At the DFT-r2SCAN level, the (01-15) surface of TaNb2C2 in R-3m shows a work function of 4.0 eV.
According to r2SCAN+U, the (-111) surface of AgFeV2O7 in P-1 has a surface energy of 0.5 J/m2.
At the r2SCAN+rVV10 level, GeNb3Te6 in Pnma shows a shear modulus of 25 GPa and a Young's modulus of 61 GPa.
According to r2SCAN+rVV10, TiTa4S10 in C2/m has a net magnetic moment of 0.0 μB/atom.